Compound, Symmetry, Method, Atomic volume [Å^3/atom]
Bi1 La1 O3, "P2_1/m, #11", HSE06 hybrid DFT, 16.7